{"compound": "c-Si", "system": "Vac_Si-In_Si pair, charge -2, spin 1/2, about C2h symmetry, nucleus: Si with 4 Si at 2.35 to 2.37 Å, 2.35 Å from the atom with the most spin, mean of 4 alike", "method": "DFT-HSE06", "net spin on the atom (in its Voronoi cell) [electrons]": 0.017, "net p spin on the atom (in its PAW sphere) [electrons]": 0.005, "net d spin on the atom (in its PAW sphere) [electrons]": 0.001}